DFT results

| Compound | Space group | Case | lab value | Method | Remark | Result |
|---|---|---|---|---|---|---|
| β-MoGe₂ | I4/mmm | +2.4% biaxial strain in the (100) plane | - | DFT-PBEsol | - | density of electronic states g(E) within roughly 0.2 eV on either side of the Fermi level 0.298 states/eV per atom; mean carrier speed at the Fermi energy 4.109 10⁵ m/s; strain-induced change in total energy 17.80 meV/atom; mean in-plane normal stress in the tension-positive convention 7.845 GPa |
| ZnSbAs | P3m1 | -3% biaxial strain in the (0001) plane | - | DFT (LDA) | - | density of electronic states g(E) within roughly 0.2 eV on either side of the Fermi level 0.347 states/eV per atom; mean carrier speed at the Fermi energy 9.984 10⁵ m/s |
| NiFe₂W | P4/mmm | +1.6% biaxial strain in the (001) plane | - | DFT-r2SCAN | - | density of electronic states g(E) within roughly 0.2 eV on either side of the Fermi level 0.527 states/eV per atom; mean carrier speed at the Fermi energy 3.514 10⁵ m/s; spin polarization ratio near the Fermi energy -43.14 %; largest local spin magnetic moment μ_spin 1.719 μ_B; orbital contribution to the magnetic moment of the most magnetic element 0.044 μ_B; strain-induced change in total energy 5.718 meV/atom |
| CuCoIrTi | Pmmm | - | - | DFT (LDA) | - | density of electronic states g(E) within roughly 0.2 eV on either side of the Fermi level 0.779 states/eV per atom; mean carrier speed at the Fermi energy 2.435 10⁵ m/s; spin polarization ratio near the Fermi energy -60.62 %; largest local spin magnetic moment μ_spin 0.608 μ_B; MAE (positive for easy axis) 0.031 meV/atom; MCA energy density (+ easy axis, − easy plane) 0.401 MJ/m³ |
| Y2IrPd3 | R-3m | - | - | BEEF-vdW | - | density of electronic states g(E) within roughly 0.2 eV on either side of the Fermi level 0.742 states/eV per atom |
| In5Sn3 | P4/mmm | - | - | DFT-HSE06 | doubtful: it relaxed to a cell whose proportions differ from the given one's by over 8% | density of electronic states g(E) within roughly 0.2 eV on either side of the Fermi level 0.365 states/eV per atom; c11 37.43 GPa; c12 42.97 GPa; c13 52.23 GPa; c33 24.24 GPa; c44 6.04 GPa |
| ScGe2 | Cmcm | -2.4% biaxial strain in the (001) plane | - | HISS | - | density of electronic states g(E) within roughly 0.2 eV on either side of the Fermi level 0.274 states/eV per atom; strain-induced change in total energy 11.79 meV/atom; mean in-plane normal stress in the tension-positive convention -4.718 GPa |
| VWSSe₃ | P3m1 | - | - | DFT (LDA) | - | density of electronic states g(E) within roughly 0.2 eV on either side of the Fermi level 0.545 states/eV per atom |
| BiNb₂S₆ | C2/m | -0.5% biaxial strain in the (001) plane | - | DFT-r2SCAN | - | density of electronic states g(E) within roughly 0.2 eV on either side of the Fermi level 0.143 states/eV per atom; strain-induced change in total energy 0.548 meV/atom; mean in-plane normal stress in the tension-positive convention -0.690 GPa |
| MnCo4Ni4 | I4/mmm | - | - | DFT-r2SCAN | - | density of electronic states g(E) within roughly 0.2 eV on either side of the Fermi level 0.914 states/eV per atom; spin polarization ratio near the Fermi energy -68.35 %; isotropic shear modulus μ (Hill approximation) 91.06 GPa; modulus of elasticity (Hill average) 237.1 GPa; c11 350.7 GPa; c12 71.52 GPa |
| B₄P₂NSb | P3m1 | - | - | rSCAN | - | density of electronic states g(E) within roughly 0.2 eV on either side of the Fermi level 0.144 states/eV per atom |
| In₃Te₄ | R3̄m | -0.8% uniaxial strain along [1-100] | - | rVV10 | - | density of electronic states g(E) within roughly 0.2 eV on either side of the Fermi level 0.263 states/eV per atom; strain-induced change in total energy 0.327 meV/atom; stress along the uniaxial loading direction (positive for tension) -0.402 GPa |
| Pb₅Pt₂ | R3̄m | - | - | DFT-r2SCAN | - | density of electronic states g(E) within roughly 0.2 eV on either side of the Fermi level 0.484 states/eV per atom; isotropic shear modulus μ (Hill approximation) 15.44 GPa; modulus of elasticity (Hill average) 42.99 GPa; c11 90.57 GPa; c12 57.06 GPa; c13 59.55 GPa |
| PdCo3Ni3 | R3m | - | - | BEEF-vdW | - | density of electronic states g(E) within roughly 0.2 eV on either side of the Fermi level 1.170 states/eV per atom; spin polarization ratio near the Fermi energy -72.99 %; largest local spin magnetic moment μ_spin 1.793 μ_B |
| PtLa₄Se₃ | Cmmm | - | - | SCAN | - | density of electronic states g(E) within roughly 0.2 eV on either side of the Fermi level 0.685 states/eV per atom |
| UPSe | P4/nmm | - | ordered moment 1.4 μB (ZrSiS type, for U) | rVV10 | - | density of electronic states g(E) within roughly 0.2 eV on either side of the Fermi level 1.479 states/eV per atom; spin polarization ratio near the Fermi energy 84.23 %; largest local spin magnetic moment μ_spin 2.094 μ_B |
| FeCoNi2 | I4/mmm | +1.2% biaxial strain in the (001) plane | - | DFT-r2SCAN | - | density of electronic states g(E) within roughly 0.2 eV on either side of the Fermi level 0.589 states/eV per atom; mean carrier speed at the Fermi energy 4.193 10⁵ m/s; spin polarization ratio near the Fermi energy -53.45 %; largest local spin magnetic moment μ_spin 2.997 μ_B; strain-induced change in total energy 3.009 meV/atom; mean in-plane normal stress in the tension-positive convention 3.566 GPa |
| NiOBr | Pmmn | on the lattice of TiOBr | - | DFT (LDA) | - | density of electronic states g(E) within roughly 0.2 eV on either side of the Fermi level 0.904 states/eV per atom; largest local spin magnetic moment μ_spin 0.000 μ_B |
| Cu₅Mo | Cmmm | on the lattice of MoIr5 | - | DFT-PBEsol | - | density of electronic states g(E) within roughly 0.2 eV on either side of the Fermi level 1.111 states/eV per atom |
| WVPd4 | P4/mmm | - | - | WC | - | density of electronic states g(E) within roughly 0.2 eV on either side of the Fermi level 0.914 states/eV per atom |
| La4Au3Li | Pmm2 | - | - | DFT-PBEsol | - | density of electronic states g(E) within roughly 0.2 eV on either side of the Fermi level 0.985 states/eV per atom |
| SnCoCuAg | Pmmm | +4.5% shear strain between [010] and [100] | - | DFT-HSE06 | - | density of electronic states g(E) within roughly 0.2 eV on either side of the Fermi level 0.354 states/eV per atom; mean carrier speed at the Fermi energy 5.943 10⁵ m/s; strain-induced change in total energy 9.010 meV/atom; shear component of the stress tensor 4.340 GPa |
| Nb2Pd3Ag | P4mm | - | - | DFT (LDA) | - | density of electronic states g(E) within roughly 0.2 eV on either side of the Fermi level 0.717 states/eV per atom |
| AuTi₄C₂As | P6̄m2 | +4.5% uniaxial strain along [11-20] | - | SOGGA11 | - | density of electronic states g(E) within roughly 0.2 eV on either side of the Fermi level 0.715 states/eV per atom; strain-induced change in total energy 12.88 meV/atom; stress along the uniaxial loading direction (positive for tension) 7.045 GPa |